First-principles data

PET-OMAD-S+D3(BJ) (machine-learned potential) predicts that GaB₄N₃As₂ in Cm, #8 has a formation energy per atom of -0.2 eV per atom.
PBE+U predicts that BiNiRbF₆ in Imma, #74 has a formation energy per atom of -2.7 eV per atom.
GGA-PBE gives Al₅Ni₃Mn₅ in R3m, #160 a formation energy per atom of -0.1 eV per atom.
GGA-PBE predicts that δ′-NbN in P6₃/mmc, #194 has a formation energy per atom of -1.2 eV per atom. Experiment gives NbN (phase not stated) a formation enthalpy of -56.2 kcal/mol, or -1.22 eV/atom (298 K).